The reaction 1/2 H2(g) → H(surface) on H-covered Al(111) at a coverage of 14.5 H atoms/nm², starting from the clean surface (surface area of 0.83 nm² per cell) was studied in rev-vdW-DF2//r2SCAN+rVV10 (remark: r2SCAN+rVV10 missed its lab check; a rebuilt layer, which a real surface needn't reach), where its avg. reaction energy, zero to current coverage equals 0.07 eV and its mean reaction energy between 10.9 nm⁻² and this coverage equals 0.01 eV. the SiH2(GeH3)-H + HO2⁻ reaction (Si-H oxidation in water, cluster model of SiGe) (with 3 extra water molecules treated explicitly, 1 mol L⁻¹ etchant, oxidation via a multistep mechanism) was studied in PBE0-D3(BJ)/SMD//B3LYP-D4 (remark: this method missed its lab check), where its ΔG of the reactant complex vs. separated reactants (25 °C) equals 18.2 kJ/mol, its free energy of the Si–O bond-forming transition state TS1 relative to the isolated reactants at 25 °C equals 34.7 kJ/mol, its free energy of the adduct intermediate relative to the isolated reactants at 25 °C equals 13.0 kJ/mol, its G(TS2) − G(separated reactants) for H–O bond making, Si–H and O–O bond breaking and H transfer at 25 °C equals 68.8 kJ/mol and its G(product complex) − G(separated reactants) at 25 °C equals -414.8 kJ/mol. Within HSE06 ΔSCF on r2SCAN geometries, an In atom (neighbours O at 2.06, 2.10, 2.10, 2.14, 2.20 and 2.56 Å; nearest metal Ga at 3.10 Å; 2.64 Å from the defect) at interstitial H (charge +1; as a hydroxyl; nearest metals In at 2.6 Å, In at 2.6 Å, Ga at 2.8 Å, Zn at 3.1 Å and In at 3.1 Å) in low-density a-InGaZnO4 (ρ = 5.53 g/cm³) (remark: not checked against measurements; a learned potential made the glass; includes a lasting rearrangement of the glass; without the cell's charged background, about 0.2 eV higher per unit of positive charge) is found to have a ΔBE(In 3d) relative to the In mean in the defect-free film of -0.30 eV. freestanding monolayer 2H-MoS2 with NH2 at the S site was studied in HSE06 (remark: not checked against measurements), where its formation energy when neutral (from N2 gas, H2 gas and α-S) equals 1.45 eV. Within PBEsol (partly with r2SCAN force constants) + T-matrix and Boltzmann transport, a substitutional iron impurity at the aluminum site in alpha-aluminum(III) oxide (space group R-3c, rhombohedral) (charge state 0, 5 unpaired spins, isotropic average) (remark: the same calculation in r2SCAN missed its lab check; leaves out scattering by the defect's spin or reorientation) is found to have a defect concentration giving ΔκL/κL,0 = −10% at 300 K of 6.8e+19 cm⁻³. gaseous Fe(dmp)2 (dmp: 3-dimethylaminopropyl) was studied in PBE0-D3(BJ) (remark: a ground state's spin is unsure), where its Fe-C bond distance, center to ligand equals 2.081 Å, its Fe-N bond distance, center to ligand equals 2.250 Å, its q(Fe) of the central atom, IAO equals 1.14 e and its q(Fe) of the central atom from Bader analysis equals 1.10 e. Within transition-state theory with Eckart tunneling on CCSD(T)//ωB97X-D3(BJ), the gas-phase ligand exchange WOF4 + BH3 → WH(O)F3 + BH2F (remark: not checked against measurements; in ωB97M-V at 300 °C it's limited by collisions, so only an upper bound; overstated, as the saddle lies below the reactants; a second search found a slower path, over a saddle; its basis overbinds saddles with such heavy atoms, so the barrier is probably too low) is found to have a log10 of the high-pressure-limit rate constant (cm³ molecule⁻¹ s⁻¹) at 100 °C of -9.2, a log10 of the high-pressure-limit rate constant (cm³ molecule⁻¹ s⁻¹) at 200 °C of -9.3, a log10 of the high-pressure-limit rate constant (cm³ molecule⁻¹ s⁻¹) at 300 °C of -9.4 and a log10 of the high-pressure-limit rate constant (cm³ molecule⁻¹ s⁻¹) at 400 °C of -9.7. Within r2SCAN-D4//ωB97X-D3(BJ), gaseous TiF2(NH3) (name: amminedifluorotitanium) (remark: the singlet is spin-contaminated, so the true gap is probably about twice this) is found to have a singlet–triplet electronic energy gap (ES − ET) of 0.31 eV. the reaction Ru(EtCp)(dmpd)* + O* → Ru(cyclo[C(CH2CH3)CCHCHCH])(dmpd)* + OH* on Ru(10-15) (dmpd: 2,4-dimethylpentadienyl) was studied in rev-vdW-DF2 (remark: this method puts whole depositions too far uphill), where its ΔrE for separately adsorbed species equals -1.21 eV. the gas-phase ion-pair formation e⁻ + MoSF → MoS⁺ + F⁻ + e⁻ was studied in PBE0-D3(BJ)//ωB97X-D3(BJ) (remark: not checked against measurements), where its thermodynamic energy threshold E_thr at 0 K equals 9.70 eV. Within ωB97M-V//ωB97X-D3(BJ), gaseous Ga(NEtMe)3 (name: tris(ethylmethylamido)gallium) is found to have a first vertical ionization energy of 7.58 eV. The band of the Hf-N stretch of N bonded to two C and Hf (mixed with the rock of CH3 bonded to C; skeletal bend at N bonded to two C and Hf; 2 modes per cell) at the reacting site after the step Hf(NEtMe)4 → Hf(NEtMe)3* + NEtMe* on bare Si(100), with buckled dimers (p(2×2)) (1.2 nm² cell) was studied in PBEsol (remark: the product may have lower forms), where its intensity-weighted band center in the harmonic approximation equals 565 cm⁻¹. One He atom in hydrogenated amorphous silicon carbon nitride (SiCN:H) with 39 at.% H (model composition Si36N22C28H54) was studied in transition-state theory on r2SCAN on r2SCAN+rVV10 geometries (remark: not checked against measurements; the glass is a bond-switching model; uncertain by an order of magnitude or more; a real film may be far more permeable), where its dilute-gas permeability at 25 °C (log10 of the value in mol/(m s Pa), median of 5 cells) equals -15.9, its dilute-gas permeability at 200 °C (log10 of the value in mol/(m s Pa), median of 5 cells) equals -14.8 and its dilute-gas permeability at 400 °C (log10 of the value in mol/(m s Pa), median of 5 cells) equals -14.2. the gas-phase dissociative electron attachment e⁻ + Rh(Me-amd)(C2H4)2 → Rh(Me-amd)(C2H4)⁻ + C2H4 (Me-amd: N,N'-dimethylacetamidinato) was studied in r2SCAN-D4//ωB97X-D3(BJ) (remark: not checked against measurements), where its thermodynamic energy threshold E_thr at 0 K equals 1.05 eV. Within PBEsol + Landauer transport, the Σ9 (111)/(-1-15)[1-10] asymmetric tilt grain boundary in fcc Cu (remark: the same calculation in r2SCAN missed its lab check; a lower structure may exist) is found to have a resistance-area product of 0.144 fΩ m², an average electron reflection coefficient, incident from the (111) grain of 13.3 %, an average electron reflection coefficient, incident from the (-1-15) grain of 14.7 % and a Landauer conductance per unit area of 0.9671 ×10¹⁵ S/m². Within r2SCAN+rVV10, the reaction C3H8(g) → CH(CH3)2* + H* (dissociative adsorption) at two neighbouring atoms of a step's edge (bare Si and bare Si) on 4H-polytype SiC, (000-1) surface with bilayer steps, remaining dangling bonds terminated by H (A = 2.62 nm² per surface cell) (remark: this method missed its lab check on barriers; a spin crossing wasn't calculated) is found to have an activation energy of the reverse reaction of 3.12 eV.